Calculated properties

According to r2SCAN, Hf on Si's site next to Hf on Si's site in beta-Si3N4 in P63/m (charge -2) (remark: such values missed their lab check) has an initial-state N 1s binding-energy shift from the perfect crystal (one atom 2.9 Å from the defect's centre) of -0.44 eV, an initial-state N 1s binding-energy shift from the perfect crystal (one atom 3.1 Å from the defect's centre) of -1.29 eV, an initial-state N 1s binding-energy shift from the perfect crystal (one atom 3.2 Å from the defect's centre) of -1.92 eV, an initial-state N 1s binding-energy shift from the perfect crystal (one atom 3.3 Å from the defect's centre) of -1.57 eV, an initial-state Si 2p binding-energy shift from the perfect crystal (one atom 3.6 Å from the defect's centre) of -1.14 eV and an initial-state Si 2p binding-energy shift from the perfect crystal (one atom 3.8 Å from the defect's centre) of -0.91 eV.